Si migration via O-Si⁴⁺-O at the Si(110)/SiO2 interface under +3.2% strain (model C, around site 1, Si-O-Si angles 123° and 144°) / HSE06 (CP2K, on a learned potential's structure) / formation energy referenced to the atom in crystalline Si: 3.32 eV
a Σ11(332) grain boundary in Cu with O in hole 1 / r2SCAN (VASP, on a learned potential's structure, cutoff ev: 450, mesh ang: 32) / segregation energy per point defect: -1.00 eV
oxygen on -2%-strained Ru_ML/Pd(111) / r2SCAN (our DFT code) / ΔE_ads(O, θ = 1/4 ML): -3.11 eV
a-Ti0.50Si0.50/Si contact with Si-site B in the film (wide sample #4, site #1, neighbors 2 × Ti, 4 × Si) / HSE06+SOC / ΔE_seg (bulk reference): -1.35 eV / shift in the Schottky barrier for electrons: 0.008 eV
Σ = 5 (310) boundary in cobalt containing sulfur in interstitial void 1 / r2SCAN (our DFT code, mesh ang: 32, transmission mesh ang: 130) / specific grain boundary resistance: 1.225 fΩ m²
Pb hopping along Si⁰-Ge(for Si²⁺)-O at a rough Si(001)/SiO2 interface (entry 3: Si-Si 2.34 Å, Si-O-Si 128°) at +2.5% strain / PET-MAD (a learned potential) / final-state energy relative to the initial state of the hop: -1.82 eV
reaction in which SiH(OCH3) inserts into the bond between H3Si and SiH3 / CCSD(T) at the basis limit / ΔE‡_ins: 42.42 kJ mol⁻¹ / reaction energy ΔE: -161.80 kJ mol⁻¹ / singlet–triplet gap of the inserting species: 174.54 kJ mol⁻¹
chemisorbed oxygen on Re(0001) with -1% lattice strain / r2SCAN (VASP, free layers: 2, k points: 12, layers: 4, spin orbit: False) / ΔE_ads(O, θ = 1/4 ML): -3.71 eV / vertical vibrational frequency of oxygen at a coverage of 1/4 monolayer: 573 1/cm
interstitial Sb in the amorphous film of an a-Ti0.50(Si,Ge)0.50/Si0.5Ge0.5 contact (site 3, 4 Ti, 3 Ge and 3 Si neighbors, sample 17) / r²SCAN / dopant-induced volume change: 5.04 Å^3 / energy remaining after the dopant is removed: 0.00039 eV / residual volume change after dopant removal (absolute value): 0.19 Å^3
boron impurity occupying silicon site 2 in plane 2, surrounded by 4 Si, at an amorphous Ni0.50Si0.50 contact on silicon (sample 3) / HSE06 (our DFT code, unrelaxed, k points: 2) / ΔE_seg (bulk reference): -0.3 eV / shift in the Schottky barrier for electrons: 0.404 eV
Σ13(510) Mo grain boundary with S at interstitial site 3 / r2SCAN (CP2K, on a learned potential's structure, mesh ang: 28, transmission mesh ang: 130) / specific grain boundary resistance: 1.084 fΩ m²
Σ19(116) coincidence site lattice (CSL) boundary of Mo / LDA (CP2K, unrelaxed, basis: double-ζ polarised, mesh ang: 28, reach ang: 12, transmission mesh ang: 220) / specific grain boundary resistance: 0.851 fΩ m²